{"formula": "CrAlIn2Te6", "sg": "C2/c", "xc": "r²SCAN+rVV10", "per-atom electron population of the occupied Te(5s) states": 1.7, "band center ε_5s − E_VBM of occupied Te states [eV]": -11.29, "per-atom electron population of the occupied Te(5p) states": 4.4, "band center ε_5p − E_VBM of occupied Te states [eV]": -2.72}
{"formula": "OsFeRaO6", "sg": "P312", "xc": "r²SCAN+U", "ΔH_f [eV per atom]": -1.80}
{"formula": "Be2BO3Cl", "sg": "R-3c", "xc": "r²SCAN shifted to the HSE06 gap", "long-wavelength limit of the optical refractive index n_∞": 1.58, "electronic dielectric constant": 2.50, "refractive index at 589 nm": 1.59, "birefringence in the long-wavelength limit": 0.025, "Δn(589 nm)": 0.027, "Abbe's number": 69}
{"formula": "Ca2Ni4InGe3", "sg": "P-4m2", "xc": "DFT (r2SCAN)", "average QTAIM atomic volume of Ca [Å³]": 13.3, "average QTAIM atomic volume of Ni [Å³]": 16.0, "average QTAIM atomic volume of In [Å³]": 19.6, "average QTAIM atomic volume of Ge [Å³]": 19.7}
{"formula": "VO2", "sg": "P21/c", "xc": "hybrid DFT (HSE06)", "maximum absolute local magnetic moment on V (atomic-sphere integration) [μ_B]": 0.81}
{"formula": "Co2Ni5Pt2", "sg": "C2/m", "xc": "DFT (r2SCAN)", "magnetic moment at the Co site [μ_B]": 2.12, "magnetic moment at the Pt site [μ_B]": 0.34}
{"formula": "Ir6MgSi4", "sg": "P-6m2", "xc": "DFT (r2SCAN)", "G-modulus [GPa]": 98.7, "Young's modulus (Y) [GPa]": 262, "Poisson coefficient": 0.33, "crystal density [g/cc]": 13.6, "K [GPa]": 255, "universal anisotropic index": 0.02}
{"formula": "NH4ZrSnF7", "sg": "Pmna", "xc": "hybrid DFT (HSE06)", "calculated bandgap energy [eV]": 5.22}
{"formula": "Sn4PtPd3Sr2", "sg": "P-4m2", "xc": "DFT (r2SCAN)", "Im ε_inter at ħω = 0.5 eV": 46, "Im ε_inter at ħω = 0.75 eV": 58, "Im ε_inter at ħω = 1 eV": 35, "Im ε_inter at ħω = 1.25 eV": 28, "Im ε_inter at ħω = 1.5 eV": 18, "Im ε_inter at ħω = 2 eV": 8.7}
{"formula": "Ir2TaScLa", "sg": "I-4m2", "xc": "DFT (r2SCAN)", "average QTAIM atomic volume of La [Å³]": 22.5, "average QTAIM atomic volume of Sc [Å³]": 10.6, "average QTAIM atomic volume of Ta [Å³]": 17.2, "average QTAIM atomic volume of Ir [Å³]": 28.5}
{"formula": "Sr2AsN2", "sg": "C2/m", "xc": "DFT (r2SCAN)", "B/G ratio": 2.07, "v_l [km/s]": 3.71, "sound velocity v_T (shear mode) [km/s]": 2.01, "mean acoustic wave velocity [km/s]": 2.25, "Debye temperature (Θ_D) [K]": 234, "κ_min [W/(m K)]": 0.53}
{"formula": "PaSrLi2Cl8", "sg": "Cmmm", "xc": "r²SCAN+rVV10", "splitting between the top valence band and the next same-spin band [eV]": 2.55, "energy separation between the spin-up and spin-down valence-band maxima [eV]": 2.57}
{"formula": "Ga4Ni2La3", "sg": "C2/m", "xc": "DFT (r2SCAN)", "bare Drude plasma energy [eV]": 2.60, "lowest unscreened intraband plasma energy over electric-field directions [eV]": 2.02, "lowest volume plasmon energy E_p [eV]": 12.81, "plasmonic figure of merit −ε′/ε″ at 633 nm": 0.10, "fraction of incident sunlight absorbed by an opaque specimen [%]": 42, "T_lum (film thickness 10 nm) [%]": 26}
{"formula": "Cu2ZnGeTeS3", "sg": "Cm", "xc": "r²SCAN shifted to the HSE06 gap", "b-axis refractive index at 589 nm": 2.77, "589 nm refractive index along an indicatrix axis inclined at 6° to a": 3.28, "refractive index at 589 nm for light polarized nearly perpendicular to the ab plane": 3.53}
{"formula": "TmFe6Sn6", "sg": "P6/mmm", "case": "119Sn Mössbauer spectrum", "xc": "DFT (r2SCAN)", "mean isomer shift δ with respect to CaSnO3 or SnO2 [mm/s]": 1.77}
{"formula": "CaIrO3", "sg": "P6322", "xc": "DFT (r2SCAN)", "nearest-neighbour bond length d(Ir–O) [Å]": 2.02, "nearest-neighbour bond length d(Ca–O) [Å]": 2.37}
{"formula": "MoMnF6", "sg": "R-3", "xc": "r²SCAN+U", "average QTAIM atomic volume of Mn [Å³]": 9.9, "average QTAIM atomic volume of Mo [Å³]": 10.5, "average QTAIM atomic volume of F [Å³]": 15.3}
{"formula": "C13H14N4O5", "sg": "P-1", "xc": "r²SCAN+rVV10", "electron effective mass m* [m_e]": 13.00}
{"formula": "Sr2Zn3AlSn4", "sg": "P-4m2", "xc": "DFT (r2SCAN)", "lightness (L*)": 79, "a* value": 1, "CIELAB b*": -3, "CIELAB chroma C*": 3}
{"formula": "RuYbCa2O6", "sg": "P21/c", "xc": "DFT (r2SCAN)", "conduction-band effective mass normal to the (001) plane [m_e]": 6.8, "b-axis electron effective mass [m_e]": 34, "a-axis electron effective mass [m_e]": 34}
{"formula": "ZnNa3F6", "sg": "P21/c", "xc": "DFT (r2SCAN)", "total magnetic moment per atom [μB/atom]": 0.10}
{"formula": "RbLiTiS3", "sg": "C2/c", "xc": "DFT (r2SCAN)", "ΔH_f [eV per atom]": -1.58}
{"formula": "Ga2Pd4MgY", "sg": "P4/mmm", "xc": "DFT (r2SCAN)", "Re ε_r at 633 nm wavelength": -2.8, "Im(ε) at 633 nm": 10}
{"formula": "(C4H6O2N2)(C2H2O4)·2H2O", "sg": "P-1", "xc": "hybrid DFT (HSE06)", "calculated minimum direct band gap [eV]": 5.44, "calculated E_g (with SOC) [eV]": 5.36}